Computed values

Compound & Space group & Functional & Result \\
\hline
sodium cyanate & Pnma & r²SCAN & highest vibration at Γ, without the longitudinal shift 2341 cm⁻¹; frequency of the strongest Raman line 140 cm⁻¹; scattering efficiency of the strongest Raman line above 50 cm⁻¹ 72.8 10⁻⁹ per cm and steradian; scattering efficiency of all the Raman lines above 50 cm⁻¹, longitudinal ones aside 218.6 10⁻⁹ per cm and steradian; share of the strongest Raman line in the area of all above 50 cm⁻¹, longitudinal ones aside 33 % \\
antimonyl bromide & P2$_{1}$/m & r2SCAN+D4 & highest vibration at Γ, without the longitudinal shift 589 cm⁻¹; frequency of the strongest Raman line 180 cm⁻¹; scattering efficiency of the strongest Raman line above 50 cm⁻¹ 10194.7 10⁻⁹ per cm and steradian; scattering efficiency of all the Raman lines above 50 cm⁻¹, longitudinal ones aside 18850.0 10⁻⁹ per cm and steradian; share of the strongest Raman line in the area of all above 50 cm⁻¹, longitudinal ones aside 54 % \\
Ba$_{2}$Mg$_{17}$ & R-3m & r²SCAN & highest vibration at Γ, without the longitudinal shift 283 cm⁻¹; lowest optical vibration 69 cm⁻¹; frequency of Ba in step with its own copies 78 cm⁻¹ \\
KZnSb & P6$_{3}$/mmc & r²SCAN & highest vibration at Γ, without the longitudinal shift 208 cm⁻¹; frequency of the strongest Raman line 208 cm⁻¹; scattering efficiency of the strongest Raman line above 50 cm⁻¹ 7908.7 10⁻⁹ per cm and steradian; scattering efficiency of all the Raman lines above 50 cm⁻¹, longitudinal ones aside 7908.7 10⁻⁹ per cm and steradian; share of the strongest Raman line in the spectrum's area 100 % \\
TiVC2 & R-3m & r²SCAN & highest vibration at Γ, without the longitudinal shift 753 cm⁻¹; lowest optical vibration 153 cm⁻¹; root-mean-square frequency of the vibrations 448 cm⁻¹ \\
Ba(N$_{3}$)Cl & P2$_{1}$/m & r²SCAN & highest vibration at Γ, without the longitudinal shift 2142 cm⁻¹; strongest Raman line between 120 and 400 cm⁻¹ 201 cm⁻¹; scattering efficiency of the strongest Raman line between 120 and 400 cm⁻¹ 276.0 10⁻⁹ per cm and steradian; scattering efficiency of all the Raman lines between 120 and 400 cm⁻¹, longitudinal ones aside 647.5 10⁻⁹ per cm and steradian; share of the strongest Raman line between 120 and 400 cm⁻¹ in the area of all above 50 cm⁻¹, longitudinal ones aside 35 % \\
SiS4 & I-42d & r²SCAN & highest vibration at Γ, without the longitudinal shift 636 cm⁻¹; scattering efficiency of the strongest Raman line between 120 and 400 cm⁻¹ 47.6 10⁻⁹ per cm and steradian; scattering efficiency of all the Raman lines between 120 and 400 cm⁻¹, longitudinal ones aside 133.6 10⁻⁹ per cm and steradian; share of the strongest Raman line between 120 and 400 cm⁻¹ in the spectrum's area 1 % \\
LiNbWO6 & R3 & r²SCAN & highest vibration at Γ, without the longitudinal shift 975 cm⁻¹; strongest Raman line between 120 and 400 cm⁻¹ 125 cm⁻¹; scattering efficiency of the strongest Raman line between 120 and 400 cm⁻¹ 1983.6 10⁻⁹ per cm and steradian; scattering efficiency of all the Raman lines between 120 and 400 cm⁻¹, longitudinal ones aside 7335.0 10⁻⁹ per cm and steradian; share of the strongest Raman line between 120 and 400 cm⁻¹ in the spectrum's area 19 % \\
SrMg2N2 & P-3m1 & r2SCAN+rVV10 & highest vibration at Γ, without the longitudinal shift 511 cm⁻¹; scattering efficiency of the strongest Raman line above 50 cm⁻¹ 121.0 10⁻⁹ per cm and steradian; scattering efficiency of all the Raman lines above 50 cm⁻¹, longitudinal ones aside 269.8 10⁻⁹ per cm and steradian; share of the strongest Raman line in the spectrum's area 45 % \\
barium lutetium tantalate & Fm-3m & r²SCAN & highest vibration at Γ, without the longitudinal shift 825 cm⁻¹; strongest Raman line between 120 and 400 cm⁻¹ 388 cm⁻¹; scattering efficiency of the strongest Raman line between 120 and 400 cm⁻¹ 35.2 10⁻⁹ per cm and steradian; scattering efficiency of all the Raman lines between 120 and 400 cm⁻¹, longitudinal ones aside 35.2 10⁻⁹ per cm and steradian; share of the strongest Raman line between 120 and 400 cm⁻¹ in the area of all above 50 cm⁻¹, longitudinal ones aside 20 % \\
lanthanum oxide bromide & P4/nmm & r²SCAN & highest vibration at Γ, without the longitudinal shift 454 cm⁻¹; strongest Raman line between 120 and 400 cm⁻¹ 313 cm⁻¹; scattering efficiency of the strongest Raman line between 120 and 400 cm⁻¹ 143.9 10⁻⁹ per cm and steradian; scattering efficiency of all the Raman lines between 120 and 400 cm⁻¹, longitudinal ones aside 167.9 10⁻⁹ per cm and steradian; share of the strongest Raman line between 120 and 400 cm⁻¹ in the spectrum's area 30 % \\
Cs$_{2}$AgAuS$_{2}$ & C2/m & r2SCAN+rVV10 & highest vibration at Γ, without the longitudinal shift 329 cm⁻¹; frequency of the strongest Raman line 274 cm⁻¹; scattering efficiency of the strongest Raman line above 50 cm⁻¹ 126.1 10⁻⁹ per cm and steradian; scattering efficiency of all the Raman lines above 50 cm⁻¹, longitudinal ones aside 388.8 10⁻⁹ per cm and steradian; share of the strongest Raman line in the area of all above 50 cm⁻¹, longitudinal ones aside 32 % \\
Ta$_{4}$NiBeH & I222 & r²SCAN & highest vibration at Γ, without the longitudinal shift 1344 cm⁻¹; lowest optical vibration 86 cm⁻¹; frequency of H in step with its own copies 1286 cm⁻¹ \\
TaVH$_{3}$ & P4/nmm & r²SCAN & highest vibration at Γ, without the longitudinal shift 1478 cm⁻¹; lowest optical vibration 80 cm⁻¹; frequency of H in step with its own copies 1316 cm⁻¹ \\
tantalum dihydride & R3m & r²SCAN & highest vibration at Γ, without the longitudinal shift 1567 cm⁻¹; lowest optical vibration 99 cm⁻¹; frequency of H with the other atoms held 1251 cm⁻¹ \\
YB$_{2}$C$_{2}$ & P4/mbm & r²SCAN & highest vibration at Γ, without the longitudinal shift 1337 cm⁻¹; lowest optical vibration 156 cm⁻¹; frequency of Y in step with its own copies 162 cm⁻¹ \\
CaSnS$_{3}$ & R-3 & r2SCAN+rVV10 & highest vibration at Γ, without the longitudinal shift 344 cm⁻¹; frequency of the strongest Raman line 334 cm⁻¹; scattering efficiency of the strongest Raman line above 50 cm⁻¹ 2048.4 10⁻⁹ per cm and steradian; scattering efficiency of all the Raman lines above 50 cm⁻¹, longitudinal ones aside 2973.8 10⁻⁹ per cm and steradian; share of the strongest Raman line in the area of all above 50 cm⁻¹, longitudinal ones aside 69 % \\
rubidium scandium double tungstate & P-3m1 & r²SCAN & highest vibration at Γ, without the longitudinal shift 1017 cm⁻¹; strongest Raman line between 120 and 400 cm⁻¹ 345 cm⁻¹; scattering efficiency of the strongest Raman line between 120 and 400 cm⁻¹ 108.1 10⁻⁹ per cm and steradian; scattering efficiency of all the Raman lines between 120 and 400 cm⁻¹, longitudinal ones aside 141.3 10⁻⁹ per cm and steradian; share of the strongest Raman line between 120 and 400 cm⁻¹ in the spectrum's area 21 % \\
Li$_{2}$NiCuP$_{2}$ & P-4m2 & r²SCAN & highest vibration at Γ, without the longitudinal shift 522 cm⁻¹; lowest optical vibration 131 cm⁻¹; root-mean-square frequency of the vibrations 314 cm⁻¹ \\
KNaRhH$_{5}$ & Cm & r²SCAN & highest vibration at Γ, without the longitudinal shift 1881 cm⁻¹; frequency of the strongest infrared line 1200 cm⁻¹; share of the strongest infrared line in the strength of all 52 %; strength of the strongest infrared line 7560 km/mol per formula unit; strength per volume of all the infrared lines 136.47 km/mol per Å³ \\
Li$_{2}$RhSi$_{2}$ & I4/mmm & r²SCAN & highest vibration at Γ, without the longitudinal shift 547 cm⁻¹; lowest optical vibration -17 cm⁻¹ \\
TlAlW2O8 & P-3m1 & r²SCAN & highest vibration at Γ, without the longitudinal shift 1046 cm⁻¹; strongest Raman line between 120 and 400 cm⁻¹ 380 cm⁻¹; scattering efficiency of the strongest Raman line between 120 and 400 cm⁻¹ 142.7 10⁻⁹ per cm and steradian; scattering efficiency of all the Raman lines between 120 and 400 cm⁻¹, longitudinal ones aside 248.1 10⁻⁹ per cm and steradian; share of the strongest Raman line between 120 and 400 cm⁻¹ in the spectrum's area 33 % \\
scheelite-type caesium perrhenate & - & r²SCAN & highest vibration at Γ, without the longitudinal shift 1000 cm⁻¹; strongest Raman line between 120 and 400 cm⁻¹ 341 cm⁻¹; scattering efficiency of the strongest Raman line between 120 and 400 cm⁻¹ 53.1 10⁻⁹ per cm and steradian; scattering efficiency of all the Raman lines between 120 and 400 cm⁻¹, longitudinal ones aside 126.1 10⁻⁹ per cm and steradian; share of the strongest Raman line between 120 and 400 cm⁻¹ in the spectrum's area 16 % \\
Ca2ReH7 & Imm2 & r²SCAN & highest vibration at Γ, without the longitudinal shift 2137 cm⁻¹; lowest optical vibration 85 cm⁻¹; frequency of H in step with its own copies 1229 cm⁻¹ \\